Simulation summary

compound	space group	system	method	result
As₁.₉₁₇Ni₀.₀₈₃Se₃	P2₁/c	disordered solid solution	r²SCAN+rVV10	mean magnitude of ms(Ni) inside atomic spheres 0.84 μ_B
AsCuGa₂S₂	I-4m2	Mg_Ga defect, in the growth regime where the defect forms most readily	r²SCAN with HSE06 band edges	defect formation energy E^f for a mid-gap Fermi level 0.80 eV